Simulation summary

With r2SCAN meta-GGA, we obtain for trigonal SrLaIr (P3m1) a lattice constant a of 4.246 Å and a unit cell dimension c of 6.976 Å. In experiments on LiBa4Sb3O12 (Im-3m), a = 8.217 Å. Calculations on LiBa4Sb3O12 (Im-3m) with r2SCAN meta-GGA yield a lattice constant a of 8.239 Å.